Computed values

Calculations on the Si diffusion step in model B of non-crystalline SiO<sub>2</sub> (O-Si⁴⁺-O route around site 110, Si-O-Si bridges at 144° and 135°) with HSE06 (CP2K, on relaxed structures, arrangements: 3, test path: True) yield an activation barrier E<sub>a</sub> for the diffusion jump of 0.1 eV.
Calculations on the Si(2+)-Si(3+)-O jump of Sb in Si(001)/SiO<sub>2</sub> interface model B (entry 6, r(Si-Si) = 2.32 Å, θ(Si-O-Si) = 137°) with HSE06 (VASP, on relaxed structures, arrangements: 3, test path: True) yield an activation barrier E<sub>a</sub> for the diffusion jump of 0 eV.
Calculations on Li migration in the +1 charge state along O-Si⁴⁺-O at the Si(001)/SiO<sub>2</sub> interface (model B, around site 30, Si-O-Si angles 153° and 157°) with r2SCAN (CP2K, relaxed, arrangements: 3, test path: True) yield an activation barrier E<sub>a</sub> for the diffusion jump of 0.25 eV.
Calculations on Bi hopping along O-Si⁴⁺-O in amorphous SiO2, model C (around 60: Si-O-Si 131° and 129°) with DFT-HSE06 yield an activation barrier E<sub>a</sub> for the diffusion jump of 1.94 eV.
Calculations on Ge hopping along O-Si⁴⁺-O at a Si(001)/SiO2 interface, model A (around 17: Si-O-Si 142° and 165°) with r2SCAN (VASP, on a learned potential's structure, spin orbit: False) yield an activation barrier E<sub>a</sub> for the diffusion jump of 0.78 eV.
Calculations on an atom of arsenic migrating along Si(0)–Si(II)–O at the model A (001) Si–SiO<sub>2</sub> interface (entry 30, 2.39 Å Si–Si bond, 141° Si–O–Si angle) with DFT-HSE06 yield an activation barrier E<sub>a</sub> for the diffusion jump of 0.63 eV.
Calculations on Se migration along O-Si⁴⁺-O at the Si(001)/SiO<sub>2</sub> interface under +0.2% strain (model A, around site 21, Si-O-Si angles 144° and 139°) with r2SCAN (VASP, relaxed, arrangements: 3, spin orbit: False, test path: True) yield an activation barrier E<sub>a</sub> for the diffusion jump of 0.29 eV.
With HSE06 (VASP, on relaxed structures, mesh: 1, repeats: 2x1x1), we obtain for the fluorine diffusion step in a-SiO<sub>2</sub> (path O–Si⁴⁺–O, model E, site 33, θ(Si–O–Si) = 121° and 164°) in the -1 charge state an activation barrier E<sub>a</sub> for the diffusion jump of 1.82 eV.
Calculations on S migration along the Sn–Se–Ge path at the Si(111)/SiO<sub>2</sub> interface, with Sn, Se and Ge replacing Si¹⁺, O and Si⁴⁺, respectively (model C, across 20, Si–O–Si angle 135°) with HSE06 (CP2K, on relaxed structures) yield an activation barrier E<sub>a</sub> for the diffusion jump of 1.05 eV.
Calculations on boron migrating across linkage 21 (Si²⁺-O-Si⁴⁺, bond angle of 150 degrees) at the interface between Si(001) and SiO<sub>2</sub> (model B, system charge +1) with HSE06 (CP2K, on relaxed structures, mesh: 1) yield an activation barrier E<sub>a</sub> for the diffusion jump of 1.57 eV.
Calculations on the S diffusion path Ge(on Si0)-Si2+-O (SiO<sub>2</sub>/Si(111) interface, model C, entry #45, Si-Si = 2.42 Å, Si-O-Si = 139 deg) with HSE06 (VASP, on relaxed structures, cutoff ev: 600, fock grid: Normal, force limit: 0.02, spin orbit: False) yield an activation barrier E<sub>a</sub> for the diffusion jump of 3.68 eV.
Calculations on S migration along the Si⁰–Si²⁺–O path at the Si(001)/SiO<sub>2</sub> interface (model B, entry 45, Si–Si bond length 2.33 Å, Si–O–Si bond angle 149°) with r2SCAN (VASP, on a learned potential's structure, repeats: 2x2x1) yield an activation barrier E<sub>a</sub> for the diffusion jump of 2.83 eV.
Calculations on the C diffusion jump across site 12 along the 141° Si3+–O–Si4+ linkage in model A of the (110) Si/SiO<sub>2</sub> interface at a strain of -0.1% with DFT-HSE06 yield an activation barrier E<sub>a</sub> for the diffusion jump of 0.63 eV.
With r2SCAN (VASP, on a learned potential's structure), we obtain for phosphorus migrating along Si⁰-Si²⁺-O (entry 30, with 2.35 Å Si-Si bond and 138° Si-O-Si angle) at the model E interface between (110) silicon and SiO<sub>2</sub> at a strain of +1.0% an activation barrier E<sub>a</sub> for the diffusion jump of 0.89 eV.
With DFT-HSE06, we obtain for the Si⁰ → Si³⁺ → O diffusion pathway of Ga at the rough Si(001)–SiO<sub>2</sub> boundary (entry 1, Si–Si = 2.35 Å, Si–O–Si = 115°, charge state +1) an activation barrier E<sub>a</sub> for the diffusion jump of 1.27 eV.
With PET-MAD (a learned potential, repeats: 2x2x1), we obtain for oxygen migration along the O–Si⁴⁺–O path in a-SiO<sub>2</sub> (model D, site 60, Si–O–Si angles 127° and 130°) an activation barrier E<sub>a</sub> for the diffusion jump of 2.10 eV.
With HSE06 (VASP, on relaxed structures, arrangements: 3, test path: True), we obtain for the H jump along Si(0)-Si(2+)-O in model A of the SiO<sub>2</sub>/Si(111) interface (entry 8, Si-Si distance 2.41 Å, Si-O-Si angle 130°) with a net charge of +1 an activation barrier E<sub>a</sub> for the diffusion jump of 2.00 eV.
Calculations on Se hopping along Si⁴⁺-N(for O)-Si⁴⁺ in amorphous SiO2, model A (across 1: Si-O-Si 119°) at -2.1% strain with DFT-HSE06 yield an activation barrier E<sub>a</sub> for the diffusion jump of 0.33 eV.
Calculations on O hopping along O-V(for Si⁴⁺)-CH2(for O) in amorphous SiO2 with an oxygen vacancy (around 63: Si-O-Si 127° and 147°) with r2SCAN (VASP, relaxed, arrangements: 3, test path: True) yield an activation barrier E<sub>a</sub> for the diffusion jump of 0.0900 eV.